DFT results

According to r²SCAN+D3(BJ), 1T-hafnium disulphide has a mean lattice thermal conductivity at 300 K of 13.91 W/(m K), a lattice thermal conductivity across the c axis at 300 K of 19.39 W/(m K) and a mean lattice thermal conductivity at 300 K with a single isotope of each element of 14.02 W/(m K). At the HSE level, In₂PdLaSi (Imm2) shows a density of states within about 0.2 eV of the Fermi level of 0.197 states/eV per atom, a shear modulus (Hill average) of 43.08 GPa, a Young's modulus (Hill average) of 110.2 GPa, a Poisson's ratio (Hill average) of 0.279, a longitudinal speed of sound in a polycrystal of 4.312 km/s and a transverse speed of sound in a polycrystal of 2.387 km/s. At the PBEsol+SOC level, AgNiTi₂ (P4/mmm) shows a calculated band gap of 0.00 eV. At the MACE-MPA-0 (machine-learned potential) level, IrCo₂Si₃ (P4/mmm) shows an elastic constant C44 of 58.24 GPa, a Poisson's ratio (Hill average) of 0.413, a longitudinal speed of sound in a polycrystal of 5.982 km/s, a transverse speed of sound in a polycrystal of 2.303 km/s and an elastic Debye temperature of 345.3 K.